* the aqueous equilibrium [Co(C3H2O4)(H2O)4]⁺ + C3H2O4²⁻ ⇌ [Co(C3H2O4)2(H2O)2]⁻ + 2 H2O, ligand, in any protonation state: malonate: PBE0-D3(BJ)/SMD//B3LYP-D4 with 12 explicit outer waters (remark: the same calculation in ωB97M-V/SMD missed its lab check; the method's mean absolute error on like measurements is 3.3 log units; a structure keeps a stray imaginary mode) log10 of the binding constant at 25 °C 7.7
* reaction [Au(NO3)(H2O)] + NO3⁻ ⇌ [Au(NO3)2]⁻ + H2O in aqueous solution, ligand, in any protonation state: nitrate: PBE0-D3(BJ)/SMD//B3LYP-D4 with no outer waters (remark: the same calculation in ωB97M-V/SMD missed its lab check; the method's mean absolute error on like measurements is 10.0 log units) log10 of the binding constant at 25 °C 1.4
* reaction of the [Y(C2O4)(H2O)7]⁺ cation with the C2O4²⁻ dianion in water to produce [Y(C2O4)2(H2O)4]⁻ plus 3 H2O, ligand, in any protonation state: oxalate: r2SCAN-D4/SMD//B3LYP-D4 with 12 explicit outer waters (remark: the same calculation in ωB97M-V/SMD missed its lab check; the method's mean absolute error on like measurements is 2.9 log units) log10 of the binding constant at 25 °C 6.6
* conversion of [Pd(C2H7NO)(H2O)2]²⁺ to [Pd(C2H7NO)2]²⁺ in water with uptake of one C2H7NO and loss of 2 H2O, ligand, in any protonation state: ethanolamine: LC-ωPBE-D3(BJ)/SMD//B3LYP-D4 with no outer waters (remark: the same calculation in ωB97M-V/SMD missed its lab check; the method's mean absolute error on like measurements is 10.4 log units) log10 of the binding constant at 25 °C 16.1